InAl3P2As2 [Cm], (010) surface, 10.0 Å film | r2SCAN | surface energy 0.85 J/m^2
Mg₂LaZn₂Sn₂ (112̄0) surface [R3̄m, #166], 9.4 Å thick film | r²SCAN+SOC (remark: doubtful: it includes the strain energy of another functional's geometry) | surface energy 0.68 J/m^2
Y₄InSe₃ (100) surface [I4/mmm, #139], 5.8 Å thick film | PBEsol | surface energy 0.67 J/m^2
Ag5Cu [P-3m1], (10-10) surface, 12.3 Å film | HSE06 (remark: doubtful: it includes the strain energy of another functional's geometry) | surface energy 0.84 J/m^2